Calculated properties

crystal, symmetry, functional, result
As₂TeO₈, "Cc, #9", HSE06 hybrid DFT, calculated direct gap Eg^dir 3.52 eV
SrO₂, "I4/mmm, #139", PBE0, total magnetic moment per atom 0.00 Bohr magnetons per atom